With HSE06 hybrid DFT, we obtain for a TiSiO₄(010) slab (space group Cmmm, no. 65) (thickness t = 12.6 Å) a computed E_gap of 2.62 eV.

With GW (G0W0@PBE), we obtain for the (100) surface of Sr2In2O5 (space group C2/m) (4.8 Å film) a computed E_gap of 2.77 eV.

Calculations on a PdAu₂In(100) slab (space group I4̄m2, no. 119) (thickness t = 6.2 Å) with GGA-PBEsol yield a computed E_gap of 0.00 eV.

With HSEsol, we obtain for a 2D sheet of kaolinite H₄Al₂Si₂O₉ (layer count 1) a computed E_gap of 5.76 eV.

Calculations on a 2D sheet of PtTa₂S₄Se₂ (space group C2/m, no. 12) (2 layers thick) with r²SCAN+SOC yield a computed E_gap of 0.00 eV.

Calculations on an IrSiTe(001) slab (space group P2₁/c, no. 14) (thickness t = 14.5 Å) with HSE12s yield a computed E_gap of 0.00 eV.

Calculations on a Sr₈Ag(001) slab (space group I4/mmm, no. 139) (thickness t = 6.6 Å) with WC yield a computed E_gap of 0.00 eV.

Calculations on an InGa₃AlP₅(010) slab (space group Cm, no. 8) (thickness t = 3.9 Å) with HSE06 hybrid DFT yield a computed E_gap of 2.69 eV.